Crystal; Symmetry; Theory; Result
NiLuSr₃O₆; R3̄c; DFT (r2SCAN); "density 6.55 g/cm³; energy above competing phases 2 meV/atom; cohesive energy 5.65 eV/atom; states at Fermi level 0.51 per eV per atom"
ZnZr; R3̄m; r2SCAN+rVV10; "density 7.24 g/cm³; energy above competing phases 23 meV/atom; cohesive energy 4.13 eV/atom; states at Fermi level 0.61 per eV per atom"
Lu₂AgKSe₄; Imma; DFT (r2SCAN); "density 6.64 g/cm³; energy above competing phases 61 meV/atom; cohesive energy 4.42 eV/atom"
Co₄Cs₃O₈; P2; r2SCAN+U; "density 4.47 g/cm³; energy above competing phases 60 meV/atom"
MnRe₂B₂; P4/mbm; DFT (r2SCAN); "density 14.37 g/cm³; energy above competing phases 64 meV/atom; cohesive energy 6.43 eV/atom; states at Fermi level 0.30 per eV per atom"
tritin tetroxide; P2₁/c; r2SCAN+rVV10; "density 6.22 g/cm³; cohesive energy 4.76 eV/atom"
RuPdLiF₆; P312; r2SCAN+rVV10; "density 5.15 g/cm³; energy above competing phases 62 meV/atom; cohesive energy 4.04 eV/atom"
LiSr2Nb3O10; I-4m2; DFT (r2SCAN); "density 4.82 g/cm³; energy above competing phases 38 meV/atom; cohesive energy 6.35 eV/atom"